Computed values

Compound  Symmetry  System  Method  Remark  Isotropic ²⁷Al HFCC [MHz]  b(²⁷Al) = (A∥ − A_iso)/2 [MHz]
alpha-aluminium oxide  -  Hf_Al-V_O, charge 0, spin 1/2, about C1 symmetry, nucleus: Al with 5 O at 1.81 to 2.02 Å, 2.69 Å from the atom with the most spin  DD-PBE0 on HSE06 geometries  the isotropic part lacks core polarization  190  14.9
wurtzite aluminium nitride  P6_3mc  Zr_Al defect, charge 0, spin 1/2, about Cs symmetry, nucleus: Al with 4 N at 1.85 to 1.90 Å, 3.2 Å from the atom with the most spin, mean of 2 alike  HSE06 hybrid DFT  the isotropic part lacks core polarization  17.9  1.29